PET-OMat-S (machine-learned potential) run on ordered Ta0.25Nb0.75As0.5P0.5 (Cm), uniaxial strain ε = +0.8% along [100] finished: E(ε) − E(0) = 0.633 meV per atom, stress along the uniaxial loading direction (positive for tension) = 1.494 GPa
PET-OMat-S (machine-learned potential) run on Ga3Fe (P42/mnm), (001) plane strained biaxially by -1.2% finished: E(ε) − E(0) = 2.679 meV per atom, mean biaxial stress (tension positive) = -2.260 GPa
DFT-PBEsol run on ordered CuIn0.5Al0.5O2 (C2/m), under biaxial strain of +1% in the (001) plane, other dimensions fixed finished: E(ε) − E(0) = 2.973 meV per atom, mean biaxial stress (tension positive) = 3.953 GPa
SevenNet-l3i5 (machine-learned potential) run on Ba2H6CoO6 (P21/c), (010) plane strained biaxially by +2.4% finished: E(ε) − E(0) = 2.261 meV per atom, mean biaxial stress (tension positive) = 1.277 GPa
DFT-PBE run on RuNbB (P-62m), uniaxial strain ε = +3% along [11-20] (remark: doubtful) finished: E(ε) − E(0) = 10.41 meV per atom
PET-MAD-S 1.6 (machine-learned potential) run on ordered Hf0.25Zr0.5Ti0.25Si2 (Cm), applied [001]–[010] shear of +6.75% finished: E(ε) − E(0) = 24.36 meV per atom, tangential stress = 7.203 GPa
PET-OMat-S (machine-learned potential) run on Ni8Ge3Si5 (Pm), -1.5% biaxial strain in the (001) plane finished: E(ε) − E(0) = 4.045 meV per atom, mean biaxial stress (tension positive) = -3.456 GPa
GFN1-xTB (tight binding) run on ordered Ge0.875Si0.125 (P3m1), (0001) plane strained biaxially by +2% finished: E(ε) − E(0) = 8.230 meV per atom, mean biaxial stress (tension positive) = 2.648 GPa
DFT-PBEsol run on ordered Sr0.5Ca0.5TiO3 (P4mm), under biaxial strain of +3.6% in the (001) plane, other dimensions fixed finished: E(ε) − E(0) = 36.00 meV per atom, mean biaxial stress (tension positive) = 12.59 GPa
PET-OMat-S (machine-learned potential) run on GaScIn2O6 (R3), uniaxial strain ε = -2.4% along [11-20] finished: E(ε) − E(0) = 4.216 meV per atom, stress along the uniaxial loading direction (positive for tension) = -4.528 GPa
TPSS run on RuMoWO9 (P4mm), (110) plane strained biaxially by +2% finished: E(ε) − E(0) = 8.683 meV per atom, mean biaxial stress (tension positive) = 4.946 GPa
rigid-ion Morse (force field) run on ZrSrO3 (Cmcm), (001) plane strained biaxially by -2.25% finished: E(ε) − E(0) = 15.05 meV per atom, mean biaxial stress (tension positive) = -7.948 GPa
DFT-PBEsol run on Hf3SiO8 (Immm), -0.8% uniaxial strain along [010] finished: E(ε) − E(0) = 1.079 meV per atom, stress along the uniaxial loading direction (positive for tension) = -3.654 GPa
PET-MAD-S 1.6 (machine-learned potential) run on 21R-SiC (R3m), +2% biaxial strain in the (0001) plane, other dimensions held finished: E(ε) − E(0) = 14.00 meV per atom, mean biaxial stress (tension positive) = 10.39 GPa
SevenNet-0 (machine-learned potential) run on α-V2O5, (100) plane strained biaxially by +3% (remark: doubtful: it relaxed to a cell whose proportions differ from the given one's by over 8%) finished: E(ε) − E(0) = 4.957 meV per atom, mean biaxial stress (tension positive) = 1.799 GPa
PET-MAD-S 1.6+D3(BJ) (machine-learned potential) run on NaCl-type LiH, uniaxial strain ε = +2% along [111] finished: E(ε) − E(0) = 1.003 meV per atom, stress along the uniaxial loading direction (positive for tension) = 2.120 GPa
DFT-PBE run on In2NP (P3m1), +1.5% shear strain between [1-100] and [0001] finished: E(ε) − E(0) = 0.405 meV per atom, tangential stress = 0.416 GPa
AM05 run on Ag3Sb (P-6m2), (0001) plane strained biaxially by +2% finished: E(ε) − E(0) = 5.061 meV per atom, mean biaxial stress (tension positive) = 2.110 GPa
DFT-r2SCAN run on Hf4TiSe10, sheet, +1% biaxial strain in its plane finished: E(ε) − E(0) = 2.059 meV per atom, mean in-plane 2D stress (positive = tensile) = 0.876 N/m
DFT-PBEsol run on ordered PbS0.5Se0.5 (P4/mmm), uniaxial ε_[001] = +3%, ε_⊥ = 0 finished: E(ε) − E(0) = 9.200 meV per atom, stress along the uniaxial loading direction (positive for tension) = 3.522 GPa
DFT-PBE run on ordered AgCl0.5Br0.5 (R-3m), (0001) plane strained biaxially by -3% finished: E(ε) − E(0) = 4.726 meV per atom, mean biaxial stress (tension positive) = -1.057 GPa
rev-vdW-DF2 run on Bi3SbTe6 (R3m), -1.5% biaxial strain in the (0001) plane finished: E(ε) − E(0) = 3.233 meV per atom, mean biaxial stress (tension positive) = -0.961 GPa
REBO (force field) run on MoS2, 2D sheet, +2% in-plane biaxial strain finished: E(ε) − E(0) = 13.97 meV per atom, mean in-plane 2D stress (positive = tensile) = 3.720 N/m
DFT-PBEsol run on LiSbS2 (R-3m), -1% uniaxial strain along [11-20] finished: E(ε) − E(0) = 0.628 meV per atom, stress along the uniaxial loading direction (positive for tension) = -0.917 GPa
DFT-PBE run on Ga3As2Sb (Imm2), (100) plane strained biaxially by -1% finished: E(ε) − E(0) = 2.021 meV per atom, mean biaxial stress (tension positive) = -1.213 GPa
DFT-PBEsol run on Cr3WO8 (Cmmm), under biaxial strain of +1.6% in the (001) plane, other dimensions fixed (remark: doubtful) finished: E(ε) − E(0) = 7.481 meV per atom
PET-OMAD-S+D3(BJ) (machine-learned potential) run on theta-Al2O3, under biaxial strain of +3% in the (001) plane, other dimensions fixed finished: E(ε) − E(0) = 22.00 meV per atom, mean biaxial stress (tension positive) = 12.03 GPa
DFT-r2SCAN run on cotunnite (PbCl2) (Pnma), uniaxial strain ε = -0.8% along [100] finished: E(ε) − E(0) = 0.165 meV per atom, stress along the uniaxial loading direction (positive for tension) = -0.245 GPa
SevenNet-0+D3(BJ) (machine-learned potential) run on CdCl2, 2D sheet, uniaxial strain of +1% in the sheet plane, transverse to the shortest primitive vector finished: E(ε) − E(0) = 0.334 meV per atom, uniaxial stress (tension positive) = 0.248 N/m
DFT-PBEsol run on rutile SnO2, under biaxial strain of +2.4% in the (110) plane, other dimensions fixed finished: E(ε) − E(0) = 21.45 meV per atom, mean biaxial stress (tension positive) = 11.40 GPa
SevenNet-0 (machine-learned potential) run on NaPO3 (R-3c), (0001) plane strained biaxially by +3% finished: E(ε) − E(0) = 4.650 meV per atom, mean biaxial stress (tension positive) = 1.644 GPa
PET-OMat-S (machine-learned potential) run on forsterite (Mg2SiO4), uniaxial strain ε = -3% along [100] finished: E(ε) − E(0) = 4.969 meV per atom, stress along the uniaxial loading direction (positive for tension) = -5.016 GPa